* WMoN2 (P63/mmc): SCAN (remark: doubtful: it includes the strain energy of another functional's geometry) energy difference ΔE with respect to the P3m1 arrangement having 12% dissimilar-atom pairs -50.44 meV atom⁻¹
* ordered Mg0.375Zn0.625O (P3m1), P3m1 site ordering, fraction of unlike pairs = 38%: DFT (PBEsol) energy difference ΔE with respect to the P3m1 arrangement having 12% dissimilar-atom pairs -3.035 meV atom⁻¹